Simulation summary

r2SCAN shifted to the HSE06 gap gives Ta2MgPb3O9 (P-3m1, #164) an ordinary-ray index of refraction at a wavelength of 589 nm of 2.50 and a n (E ∥ c, λ = 589 nm) of 2.49. As measured, Ta2MgPb3O9 (cubic perovskite, Pm-3m) has a refractive index of 2.475 (single crystal).
r2SCAN+U shifted to the HSE06 gap gives SrCoP2O7 (P21/c) a long-wavelength refractive index of 1.65, an ε_inf of 2.73, a n(589 nm) of 1.67, a long-wavelength birefringence of 0.012, a birefringence at a wavelength of 589 nm of 0.012 and an Abbe value of 69.
r2SCAN gives RuCo3La4Si4 (P-4m2, #115) a compression modulus of 54 GPa.
r2SCAN predicts that Rb3TcN3 (P21/c) has a Vzz at the Tc nucleus of -7.15 ×10²¹ V/m², a Tc quadrupolar asymmetry parameter ηQ of 0.70, a magnitude of CQ(Tc) of 22.3 MHz and a highest Tc NQR frequency of 3.57 MHz.
r2SCAN predicts that Cu2BiLaO2S2 (P4mm, #99) has a compression modulus of 88 GPa.
r2SCAN+rVV10 predicts that SrK6I8 (Fm-3m, #225) has a distance to the convex hull of 9 meV/atom, a crystal binding energy relative to isolated atoms of 3.01 eV/atom, a density ρ of 3.26 g/cm3 and a formation energy per atom including spin-orbit coupling of -1.723 eV/atom.
r2SCAN predicts that AlHf2Si (P21/m, #11) has a partial DOS of Hf 5d states at EF per eV and Hf atom of 0.77, a partial DOS of Al 3p states at EF per eV and Al atom of 0.13 and a partial DOS of Si 3p states at EF per eV and Si atom of 0.072.
r2SCAN predicts that Mg2CaAs2 (P-3m1, #164) has a CBM effective mass of 0.41 m₀.